{"compound": "MnZn4S5", "space_group": "#186", "method": "PBE+U", "average electron effective mass [m_0]": 0.19}